Simulation summary

rev-vdW-DF2 gives HCOOH on an otherwise clean Mo(110) surface (coverage 0.89 per nm², intact) a shortest bond from adsorbate C to surface Mo of 2.20 Å.